Task: estimate the PBEsol on HSE06 geometries result for an O vacancy (charge +2; 0.4 Å into the amorphous Si3N4 from the interface; nearest its centre are Si at 2.2 Å, O at 2.3 Å and N at 2.6 Å) in a stack of SiO2-covered Si3N4 (remark: atoms' shifts narrowly missed their lab check; one small model of the interface).
Answer: defect-induced N 1s BE shift in the initial-state approximation (one atom, 2.8 Å from the defect center) 1.00 eV, defect-induced O 1s BE shift in the initial-state approximation (one atom, 2.9 Å from the defect center) 0.90 eV, defect-induced O 1s BE shift in the initial-state approximation (one atom, 3.0 Å from the defect center) 2.37 eV, defect-induced N 1s BE shift in the initial-state approximation (one atom, 3.0 Å from the defect center) 1.01 eV, defect-induced Si 2p BE shift in the initial-state approximation (one atom, 3.1 Å from the defect center) 1.49 eV and defect-induced N 1s BE shift in the initial-state approximation (one atom, 3.1 Å from the defect center) 0.94 eV

Task: estimate the PBEsol on HSE06 geometries result for an N dangling bond (backed by two Si) (charge -1; 3.8 Å into the amorphous Si4O5N2 from the interface; nearest its centre are N at 0.0 Å, Si at 1.6 Å and Si at 1.6 Å) in a stack of Si4O5N2-covered Si(001) (remark: atoms' shifts narrowly missed their lab check; one small model of the interface).
Answer: defect-induced N 1s BE shift in the initial-state approximation (one atom, 0.0 Å from the defect center) -2.67 eV, mean defect-induced chemical shift of the silicon 2p binding energy (initial state, 2 atoms at 1.6 Å from the defect centre) -1.46 eV, initial-state ΔBE(O 1s) due to the defect (avg. of 2 atoms, lower ΔBE of 2 site types 2.7 Å from defect center) -0.97 eV, defect-induced chemical shift of the oxygen 1s binding energy (initial state, one atom, higher-valued of 2 environments at 2.7 Å from the defect centre) -0.84 eV, defect-induced N 1s BE shift in the initial-state approximation (one atom, 2.8 Å from the defect center) -0.75 eV and defect-induced N 1s BE shift without final-state effects (one atom 2.9 Å from the defect center, lower signed value of the 2 site types there) -0.86 eV

Task: estimate the PBEsol on r2SCAN geometries result for an N vacancy (in the electrode's outer plane; nearest its centre are O at 0.1 Å, Ti at 2.1 Å and Ti at 2.1 Å) in a stack of monoclinic ZrO2(010) sandwiched between TiN(001) electrodes with an excess of 5.5 O atoms/nm² (remark: atoms' shifts narrowly missed their lab check; one small model of the interface; includes a wider rearrangement of the stack; atoms move off their sites).
Answer: defect-induced N 1s BE shift in the initial-state approximation (one atom, 2.8 Å from the defect center) 0.03 eV, defect-induced O 1s BE shift in the initial-state approximation (one atom, 2.9 Å from the defect center) -0.10 eV, initial-state ΔBE(N 1s) due to the defect (avg. of 2 atoms, lower ΔBE of 2 site types 2.9 Å from defect center) 0.03 eV, defect-induced chemical shift of the nitrogen 1s binding energy (initial state, one atom, higher-valued of 2 environments at 2.9 Å from the defect centre) 0.17 eV, defect-induced N 1s BE shift without final-state effects (one atom 3.0 Å from the defect center, lower signed value of the 2 site types there) 0.00 eV and defect-induced chemical shift of the nitrogen 1s binding energy (initial state, one atom, higher-valued of 2 environments at 3.0 Å from the defect centre) 0.06 eV

Q: What does PBEsol on HSE06 geometries give for interstitial H (charge +1; 1.5 Å into the amorphous Si3N4 from the interface at the metal face (0001) of Al0.25Ga0.75N; nearest its centre are H at 0.0 Å, N at 1.0 Å and Si at 2.3 Å) in a stack of Al0.25Ga0.75N capped with Si3N4 on its polar surfaces (remark: atoms' shifts narrowly missed their lab check; one small model of the interface)?
A: The defect-induced N 1s BE shift in the initial-state approximation (one atom, 1.0 Å from the defect center) is 2.34 eV, the defect-induced Si 2p BE shift in the initial-state approximation (one atom, 2.3 Å from the defect center) is 0.92 eV, the defect-induced Si 2p BE shift in the initial-state approximation (one atom, 2.4 Å from the defect center) is 0.87 eV, the defect-induced Ga 2p BE shift in the initial-state approximation (one atom, 2.5 Å from the defect center) is 0.80 eV, the defect-induced N 1s BE shift in the initial-state approximation (one atom, 2.5 Å from the defect center) is 0.50 eV and the defect-induced N 1s BE shift in the initial-state approximation (one atom, 2.7 Å from the defect center) is 0.62 eV.

Task: estimate the PBEsol on r2SCAN geometries result for an O vacancy (1.3 Å outside the electrode's outer plane that the polarization points away from; nearest its centre are Ti at 2.1 Å, Ti at 2.1 Å and Zr at 2.2 Å) in a stack of TiN(111)/orthorhombic Hf0.5Zr0.5O2/TiN(111) stack with 5.6 additional O atoms per nm² (remark: atoms' shifts narrowly missed their lab check; one small model of the interface; the oxide has a head-to-head domain wall).
Answer: mean defect-induced chemical shift of the nitrogen 1s binding energy (initial state, 2 atoms at 3.0 Å from the defect centre) -0.06 eV, defect-induced O 1s BE shift in the initial-state approximation (one atom, 3.1 Å from the defect center) 0.04 eV, defect-induced O 1s BE shift in the initial-state approximation (one atom, 3.2 Å from the defect center) 0.04 eV, defect-induced Zr 3d BE shift without final-state effects (one atom 3.2 Å from the defect center, lower signed value of the 2 site types there) -0.12 eV and defect-induced chemical shift of the zirconium 3d binding energy (initial state, one atom, higher-valued of 2 environments at 3.2 Å from the defect centre) -0.05 eV

Q: What does PBEsol on r2SCAN geometries give for interstitial N (1.2 Å outside the electrode's outer plane; nearest its centre are N at 0.0 Å, N at 1.4 Å and Ti at 2.0 Å) in a stack of amorphous HfO2 between TiN(001) electrodes with 5.2 more O per nm² (remark: atoms' shifts narrowly missed their lab check; one small model of the interface; the stack has a lower, rebuilt form; includes a wider rearrangement of the stack)?
A: The defect-induced N 1s BE shift in the initial-state approximation (one atom, 1.4 Å from the defect center) is 1.16 eV, the defect-induced Ti 2p BE shift without final-state effects (one atom 2.0 Å from the defect center, lower signed value of the 2 site types there) is -0.36 eV, the defect-induced chemical shift of the titanium 2p binding energy (initial state, one atom, higher-valued of 2 environments at 2.0 Å from the defect centre) is 0.21 eV, the defect-induced Hf 4f BE shift in the initial-state approximation (one atom, 2.3 Å from the defect center) is -0.04 eV, the defect-induced O 1s BE shift in the initial-state approximation (one atom, 2.6 Å from the defect center) is -0.53 eV and the initial-state ΔBE(O 1s) due to the defect (avg. of 2 atoms, lower ΔBE of 2 site types 2.7 Å from defect center) is 0.04 eV.

Q: What does PBEsol on HSE06 geometries give for a regular Si-Si bond with added H (charge -1; 1.2 Å into the Si from the interface; nearest its centre are H at 0.5 Å, Si at 2.0 Å and O at 2.5 Å) in a stack of (001) silicon with a nitrided SiO2 dielectric (remark: atoms' shifts narrowly missed their lab check; one small model of the interface; atoms move off their sites)?
A: The defect-induced N 1s BE shift in the initial-state approximation (one atom, 3.1 Å from the defect center) is -0.44 eV, the defect-induced Si 2p BE shift in the initial-state approximation (one atom, 3.2 Å from the defect center) is -0.38 eV, the initial-state ΔBE(Si 2p) due to the defect (avg. of 2 atoms, lower ΔBE of 2 site types 3.3 Å from defect center) is -0.35 eV, the mean initial-state Si 2p core-electron binding energy shift (ΔCEBE) induced by the defect on 2 atoms lying 3.3 Å from its centre, the higher in value of 2 classes at that radius is -0.23 eV, the defect-induced Si 2p BE shift in the initial-state approximation (one atom, 3.4 Å from the defect center) is -0.24 eV and the defect-induced Si 2p BE shift in the initial-state approximation (one atom, 4.5 Å from the defect center) is -0.38 eV.

Task: estimate the PBEsol on r2SCAN geometries result for Al on Hf's site (2.4 Å into the amorphous HfO2 from the electrode's outer plane; nearest its centre are Al at 0.0 Å, O at 1.8 Å and O at 1.9 Å) in a stack of amorphous HfO2 and amorphous SiO2 between TiN(001) electrodes with 1.7 more O per nm² (remark: atoms' shifts narrowly missed their lab check; one small model of the interface; includes a wider rearrangement of the stack).
Answer: defect-induced N 1s BE shift in the initial-state approximation (one atom, 3.7 Å from the defect center) -0.05 eV

Q: What does PBEsol on HSE06 geometries give for an O vacancy (charge 0; 0.8 Å into the amorphous Al2O3 from the interface at the Ga face (0001) of GaN; nearest its centre are Al at 1.5 Å, Ga at 1.6 Å and Al at 2.1 Å) in a stack of GaN(0001)–Al2O3 interface structure (remark: atoms' shifts narrowly missed their lab check; one small model of the interface; the glass has partly ordered)?
A: The defect-induced N 1s BE shift without final-state effects (one atom 2.9 Å from the defect center, lower signed value of the 2 site types there) is -0.19 eV, the defect-induced chemical shift of the nitrogen 1s binding energy (initial state, one atom, higher-valued of 2 environments at 2.9 Å from the defect centre) is -0.08 eV, the initial-state ΔBE(O 1s) due to the defect (avg. of 2 atoms, lower ΔBE of 2 site types 2.9 Å from defect center) is 0.07 eV, the defect-induced chemical shift of the oxygen 1s binding energy (initial state, one atom, higher-valued of 2 environments at 2.9 Å from the defect centre) is 0.12 eV, the defect-induced N 1s BE shift in the initial-state approximation (one atom, 3.2 Å from the defect center) is -0.25 eV and the defect-induced Ga 2p BE shift in the initial-state approximation (one atom, 3.2 Å from the defect center) is 0.03 eV.

Q: What does PBEsol on HSE06 geometries give for an O vacancy (charge +2; 0.8 Å into the amorphous Al2O3 from the interface at the Ga face (0001) of Al0.25Ga0.75N; nearest its centre are Al at 2.1 Å, O at 2.2 Å and Al at 2.2 Å) in a stack of Al0.25Ga0.75N(0001)–Al2O3 interface structure (remark: atoms' shifts narrowly missed their lab check; one small model of the interface; the glass has partly ordered)?
A: The defect-induced N 1s BE shift in the initial-state approximation (one atom, 3.2 Å from the defect center) is 0.86 eV, the defect-induced Al 2p BE shift in the initial-state approximation (one atom, 3.2 Å from the defect center) is 0.77 eV, the defect-induced N 1s BE shift in the initial-state approximation (one atom, 3.3 Å from the defect center) is 0.82 eV, the defect-induced Al 2p BE shift in the initial-state approximation (one atom, 3.3 Å from the defect center) is 0.83 eV and the defect-induced Ga 2p BE shift in the initial-state approximation (one atom, 3.3 Å from the defect center) is 0.75 eV.

Q: What does PBEsol on HSE06 geometries give for interstitial H (charge +1; 1.5 Å into the amorphous Si3N4 from the interface; nearest its centre are H at 0.0 Å, N at 1.0 Å and Si at 2.3 Å) in a stack of Si3N4-covered Si(001) (remark: atoms' shifts narrowly missed their lab check; one small model of the interface)?
A: The defect-induced N 1s BE shift in the initial-state approximation (one atom, 3.4 Å from the defect center) is 0.49 eV, the defect-induced N 1s BE shift in the initial-state approximation (one atom, 3.5 Å from the defect center) is 0.60 eV and the defect-induced Si 2p BE shift in the initial-state approximation (one atom, 3.5 Å from the defect center) is 0.29 eV.